Relaxed structures from a DFT study of SiH3 adsorbed on Ru/Si-terminated CsCl-type RuSi(110) precovered with 12.3 O per nm²

They can include metastable forms and reference structures, such as a clean host or a free molecule. Learned potentials proposed many of the starting structures, and made any amorphous part.

A slab (H3O12Ru32Si33), relaxed in rev-vdW-DF2 with the first 32 atoms held:
80
Lattice="10.1525 0 0 -3.3842 9.5719 0 0 0 22.5" pbc="T T F"
Ru 0.846 1.196 6
Si 3.384 1.196 6
Ru 5.922 1.196 6
Si 8.46 1.196 6
Si 0 3.59 6
Ru 2.538 3.59 6
Si 5.076 3.59 6
Ru 7.614 3.59 6
Ru -0.846 5.982 6
Si 1.692 5.982 6
Ru 4.23 5.982 6
Si 6.768 5.982 6
Si -1.692 8.375 6
Ru 0.846 8.375 6
Si 3.384 8.375 6
Ru 5.922 8.375 6
Si 0 0 8.072
Ru 2.538 0 8.072
Si 5.076 0 8.072
Ru 7.614 0 8.072
Ru -0.846 2.393 8.072
Si 1.692 2.393 8.072
Ru 4.23 2.393 8.072
Si 6.768 2.393 8.072
Si -1.692 4.786 8.072
Ru 0.846 4.786 8.072
Si 3.384 4.786 8.072
Ru 5.922 4.786 8.072
Ru -2.538 7.179 8.072
Si 0 7.179 8.072
Ru 2.538 7.179 8.072
Si 5.076 7.179 8.072
Ru 0.818 1.204 10.05
Ru 2.538 3.607 10.05
Ru 7.615 3.609 10.026
Ru 4.237 5.977 10.044
Si 3.29 1.229 10.061
Ru 5.951 1.17 10.117
Si 8.491 1.195 10.09
Si 5.055 3.646 10.096
Ru -0.869 6.011 10.068
Si 1.732 5.951 10.119
Si 3.431 8.336 10.057
Ru 0.847 8.358 10.11
Ru 5.95 8.351 10.054
Si -1.767 8.377 10.227
Si 0.032 3.569 10.288
Si 6.744 6.028 10.263
Ru 4.258 2.337 12.022
Si -1.658 4.698 12.031
Ru 2.508 0.038 12.094
Ru 2.585 7.186 12.086
Ru 4.279 9.478 12.061
Ru 9.015 2.32 12.159
Ru 6.026 4.652 12.164
Ru 0.823 5.089 12.162
Si 0.093 7.436 12.308
Si 6.683 2.235 12.424
Ru -2.254 7.003 12.356
Si 5.177 0.019 12.483
O 4.301 7.708 13.03
O 2.674 1.79 13.095
O 9.218 0.522 13.159
O 4.418 3.935 13.226
O 0.441 3.283 13.336
O 2.337 5.675 13.466
O 0.866 8.55 13.499
O 5.905 1.157 13.579
Si 5.496 6.676 13.612
Si -2.872 9.416 13.612
Si 1.601 2.461 14.141
Si 3.452 4.767 14.245
O 6.622 7.886 14.168
Si -1.357 6.292 14.627
O 0.956 1.046 14.76
H -0.149 5.423 14.796
O 4.577 5.866 14.821
O 2.532 3.58 14.991
H 7.672 5.54 15.27
H -1.082 7.548 15.389

A slab (H3O12Ru32Si33), relaxed in rev-vdW-DF2 with the first 32 atoms held:
80
Lattice="10.1525 0 0 -3.3842 9.5719 0 0 0 22.5" pbc="T T F"
Ru 0.846 1.196 6
Si 3.384 1.196 6
Ru 5.922 1.196 6
Si 8.46 1.196 6
Si 0 3.59 6
Ru 2.538 3.59 6
Si 5.076 3.59 6
Ru 7.614 3.59 6
Ru -0.846 5.982 6
Si 1.692 5.982 6
Ru 4.23 5.982 6
Si 6.768 5.982 6
Si -1.692 8.375 6
Ru 0.846 8.375 6
Si 3.384 8.375 6
Ru 5.922 8.375 6
Si 0 0 8.072
Ru 2.538 0 8.072
Si 5.076 0 8.072
Ru 7.614 0 8.072
Ru -0.846 2.393 8.072
Si 1.692 2.393 8.072
Ru 4.23 2.393 8.072
Si 6.768 2.393 8.072
Si -1.692 4.786 8.072
Ru 0.846 4.786 8.072
Si 3.384 4.786 8.072
Ru 5.922 4.786 8.072
Ru -2.538 7.179 8.072
Si 0 7.179 8.072
Ru 2.538 7.179 8.072
Si 5.076 7.179 8.072
Ru 0.836 1.205 10.035
Si 3.346 1.224 10.043
Ru 2.529 3.601 10.045
Ru 4.219 5.974 10.046
Ru 5.934 1.192 10.108
Si 8.522 1.189 10.077
Si 5.059 3.64 10.096
Ru 7.661 3.595 10.056
Si 1.722 5.934 10.137
Ru -0.89 5.99 10.121
Ru 0.849 8.302 10.081
Si 3.426 8.321 10.061
Ru 5.938 8.366 10.052
Si 0.039 3.55 10.187
Si 6.717 6.057 10.331
Si -1.774 8.369 10.257
Ru 2.605 0.113 11.971
Ru 4.209 2.408 12.037
Ru 4.234 9.537 12.031
Ru 5.969 4.577 12.116
Si 8.307 4.879 12.116
Ru 2.506 7.199 12.086
Ru 9.111 2.472 12.188
Ru 0.653 4.953 12.231
Si -0.027 7.456 12.325
Si 6.684 2.263 12.353
Si 5.083 0.065 12.468
Ru -2.439 7.217 12.465
O 9.227 0.627 13.048
O 2.542 1.867 13.045
O 4.18 7.795 13.04
O 4.419 3.95 13.325
O 2.25 5.607 13.348
O 5.922 1.165 13.527
O 0.321 3.319 13.518
O 0.849 8.53 13.499
Si 5.428 7.008 13.885
Si -3.142 9.277 13.869
Si 1.556 2.437 14.201
Si 3.383 4.797 14.242
O 0.916 1.012 14.78
O 4.423 5.962 14.824
Si -1.627 6.66 14.783
O 5.995 8.297 14.827
H -0.343 5.881 14.851
O 2.464 3.61 15.01
H 7.523 5.807 15.501
H -1.387 7.875 15.623
